Calculated properties

1. Ti$_2$Ni$_2$SiGe (P2$_1$/m, no. 11), (2,2) superlattice: GGA-PBEsol compression modulus 181 GPa
2. BaSrPb$_2$Br$_2$ (R3m, no. 160), (1,1) superlattice: SevenNet-l3i5 (machine-learned potential) compression modulus 24 GPa
3. 3R-niobium diselenide: rev-vdW-DF2 compression modulus 44 GPa; vs expt.: NbSe2 (P63/mmc): bulk modulus = 41 GPa
4. SrNiPdGaSi (Pma2, no. 28), (2,2) superlattice: SevenNet-0 (machine-learned potential) compression modulus 84 GPa
5. AgGaSeS (Pmm2, no. 25), (1,1) superlattice: LDA compression modulus 73 GPa
6. Ti$_4$NiPt (P4/nmm, no. 129), (2,2) superlattice: PET-OMat-S (machine-learned potential) compression modulus 144 GPa
7. MnMoIr$_6$ (P$\bar{6}$m2, no. 187), (1,1) superlattice: PET-OMat-S (machine-learned potential) compression modulus 274 GPa
8. ScAlTe$_2$ (P$\bar{3}$m1, no. 164), (4,4) superlattice: PET-OMat-S (machine-learned potential) compression modulus 44 GPa
9. ZrSnGe$_2$O$_8$ (Cmmm, no. 65), (1,1) superlattice: rigid-ion Morse (force field) compression modulus 260 GPa
10. ScInTe$_2$ (P$\bar{6}$m2, no. 187), (2,2) superlattice: PET-OMat-S (machine-learned potential) compression modulus 14 GPa
11. MoPdPt (Cmmm, no. 65), (1,1) superlattice: HSE06 compression modulus 250 GPa
12. Cu$_2$AgIn (Pmmn, no. 59): PET-OMAD-S (machine-learned potential) compression modulus 111 GPa